Computed values

We ran HSE on Ta2AlO6 [Cmmm, No. 65] and found that its computed energy band gap is 1.1 eV.